[r²SCAN] Pd at the Σ13 (431)[-111] symmetric tilt grain boundary in bcc Mo, 1.01 nm² per solute atom (remark: not checked against measurements): E(solute at its most stable site on either fracture surface) − E(solute on a substitutional site in bulk Mo) = -1.70 eV
[r²SCAN] Cr at the coincidence interface of Mo(001) with TiN(001), one solute atom per 0.79 nm², matched at 8:9 surface cells, rotated by 45°, TiN strained by -0.7% and -0.7% (remark: not checked against measurements; an idealized interface, with no sites tried inside the TiN): E_seg^FS, solute from a bulk substitutional site in Mo to the TiN fracture surface (negative = binding) = 1.86 eV